Within HSE06, the point defect Ti_Si in beta-N₄Si₃ (charge -2, spin 1, about Cs symmetry, nucleus: Si with 4 N at 1.65 to 1.77 Å, 2.82 Å from the atom with the most spin) (remark: the isotropic part lacks core polarization) is found to have an isotropic ²⁹Si hyperfine coupling a of -8.33 MHz and an axial ²⁹Si hyperfine coupling b (A∥ = a + 2b) of -0.54 MHz.